MgCaO2 in R-3m, In replacing Ca, on 1 of 7 sublattice sites / HSE06 (remark: doubtful: the moment doesn't fit the electron count, so bands are partly filled on this k-mesh) / calculated widest gap in the density of states around EF 3.272 eV / calculated E_gap (HOMO-LUMO) 0.000 eV / total spin moment ms of the cell 0.751 μB / maximum local spin moment 0.287 μB
WP (11-20) in P-6m2, 6.4 Å slab / revPBE / density of electronic states g(E) within roughly 0.2 eV on either side of the Fermi level 0.567 states/eV per atom
WAl2 (100) in Cmmm, 7.3 Å slab / PBE (remark: doubtful: it includes the strain energy of another functional's geometry) / specific surface energy 1.72 J m⁻²
CrGaS2Br2 in Pmm2, two-dimensional (2D) nanosheet, 1 ML / PBEsol / calculated band-gap energy 0.37 eV
CuPt-ordered InGaAs2 in R3m, (11-20) surface, 8.4 Å film / LDA / specific surface energy 0.65 J m⁻²
HfSe (11-20) in P-6m2, 8.7 Å slab / PBEsol / WF 3.60 eV
Sn2SeO3 in R-3m, P replacing Se, on 1 of 4 sublattice sites / LDA (remark: doubtful: it includes the strain energy of another functional's geometry) / ΔE_sub 2.33 eV
C15 CaRh2, neutral Rh monovacancy, 24 atoms per supercell / PBE / density of electronic states g(E) within roughly 0.4 eV on either side of the Fermi level 0.965 states/eV per atom
rock-salt CdO (110), 8.3 Å slab / PBEsol / specific surface energy 1.37 J m⁻²; vs measured: CdO (Fm-3m): mean surface energy = 0.5 J/m² (rough surface enthalpy from heat of dissolution of powder, heat of solution calorimetry)
Al2PAs in P-4m2, S replacing As, on 1 of 8 sublattice sites / LDA / unit-cell parameter a 3.884 Å / c 5.550 Å / average bond length at the dopant site (4 nearest neighbors) 2.418 Å / volumetric strain based on volume per atom -1.229 %
PdNiGeSi (110) in Pmm2, 7.1 Å slab / PBE / density of electronic states g(E) within roughly 0.2 eV on either side of the Fermi level 0.404 states/eV per atom
Fe3Ge in Pm-3m / PBEsol / formation energy from the elements -0.13 eV atom⁻¹